DFT results

When Ir5Ni in Pm is calculated with PBEsol+DMFT, the largest lasting moment of a d shell in the paramagnet is 0.169 μB, the largest instantaneous moment of a d shell is 1.067 μB and the mass enhancement of the quasiparticles is 1.139.

When the (110) surface of GdHg in Pm-3m (10.4 Å film) is calculated with DFT (r2SCAN), the net magnetic moment is 4.0 μB per atom.

We ran N12 on the (11-20) surface of HgZn3Se4 in P3m1 (10.1 Å film) (remark: doubtful: it includes the strain energy of another functional's geometry) and found that its surface energy is 0.1 J/m².

We ran r²SCAN+D3(BJ) on LiNbO3-type ZnGeO3 in R3c and found that its calculated widest gap near the Fermi level is 2.553 eV and its calculated gap between filled and empty levels is 2.553 eV.

We ran PET-OMat-S (machine-learned potential) on Si2CSn in P2/m and found that its formation energy is 0.4 eV per atom.

When Y4AgIn in P4/mmm is calculated with DFT (LDA) (remark: doubtful: it includes the strain energy of another functional's geometry), the formation energy is -0.3 eV per atom.

We ran PET-OMat-S (machine-learned potential) on the (110) surface of HfAlC2 in P4/mmm (6.8 Å film) and found that its surface energy is 1.2 J/m².

We ran HSE06+D3(BJ) on Zn substituting for S (site 2 of 3) in ZrS3 in P21/m (1 in 36) (remark: doubtful: it includes the strain energy of another functional's geometry) and found that its substitution energy is 1.5 eV.

We ran SevenNet-0 (machine-learned potential) on a neutral O interstitial in Ti9ZnIn2 in P4/mmm (24-atom cell, from the pure elements) and found that its formation energy is -4.9 eV.

We ran mBEEF on a neutral chlorine monovacancy (VCl) in CuH3NCl in I213 (48-atom cell) and found that its calculated widest gap near the Fermi level is 1.051 eV and its calculated gap between filled and empty levels is 0.635 eV.

When Ge substituting for Sn in Tl2Sn2S3 in C2/c (1 in 8) is calculated with DFT (LDA) (remark: doubtful: it includes the strain energy of another functional's geometry), the substitution energy is 0.3 eV.

We ran DFT (PBEsol) on the (1 0 0) surface plane of CeCu2Si2 in I4/mmm (8.1 Å film) and found that its work function is 4.0 eV.